Simulation summary

Q: What does DFT-LDA give for ScIrGa(100) (#62) (film thickness 9.5 Å)?
A: The density of states within about 0.2 eV of the Fermi level is 0.654 states/eV per atom.

Q: What does MACE-MPA-0 (machine-learned potential) give for BaLaGe2 (Cmcm)?
A: The volume is 30.4 Å³ per atom.

Task: estimate the vdW-DF3-opt2 result for C substituting for N (next to 6 Sc) in Sc2In2GaN5 (R3m) (20% C).
Answer: calculated gap between filled and empty levels 0.000 eV

Q: What does HSE06 hybrid DFT give for the Cu(Pd) defect (site 2 of 2) in Pd₂P₂O₇ (#15) (on 1 of 8 sublattice sites)?
A: The lattice constant a is 13.09 Å, the lattice constant b is 5.422 Å, the lattice constant c is 8.055 Å, the mean distance from the doped site to its 4 nearest neighbours is 1.972 Å and the change in volume per atom is -0.858 %.

Task: estimate the r2SCAN+SOC result for Ag₄In (#166) (remark: doubtful: it includes the strain energy of another functional's geometry).
Answer: energy of formation 0.04 eV per atom

Task: estimate the r2SCAN+D3(BJ) result for the (110) surface of HfS (I41md) (3.6 Å film).
Answer: surface energy 1.94 J/m²

Task: estimate the HSE06 hybrid DFT result for the Pb(Ti) defect in L12 TiAl₃ (12.5% Pb doping).
Answer: density of states within about 0.4 eV of the Fermi level 0.442 states/eV per atom

Task: estimate the r2SCAN meta-GGA result for VSnO₂ (#166).
Answer: net moment 0.50 μB per atom

Q: What does HSE06 hybrid DFT give for RbCoBiCl₆(112̄0) (#149) (film thickness 6.7 Å)?
A: The surface energy is 0.05 J/m².

Q: What does r2SCAN+SOC give for a neutral Rh vacancy (12-fold site) in BaRh6Ge4 (P-6m2) (33-atom cell, from the pure elements) (remark: doubtful: it includes the strain energy of another functional's geometry)?
A: The defect formation energy is 0.91 eV.

Q: What does HSE12s give for Pd3CuGa2 (Ibam)?
A: The calculated band gap is 0.00 eV.

Q: What does r2SCAN meta-GGA give for Zr₅TiN₆ (#174)?
A: The density of states within about 0.4 eV of the Fermi level is 0.515 states/eV per atom and the energy of mixing from TiN and ZrN in the P-62m structure is 26.70 meV/atom.